DFT results

1. Na3GaP2 in Ibam: r2SCAN E_f -0.54 eV per atom
2. KN₃ in P4/mmm: r2SCAN electronic contribution to the dielectric constant from r2SCAN 2.36; vs measured: KN3 (I4/mcm): electronic permittivity = 2.3
3. KNaBe₂F₆ in P1: r²SCAN+rVV10 ε(0) 4.2
4. CsBrCl4 in I4/mcm: r²SCAN+rVV10 with independent particles and HSE06's gap, at long wavelengths static birefringence Δn (IPA) 0.270, static refractive index in the independent-particle approximation 1.96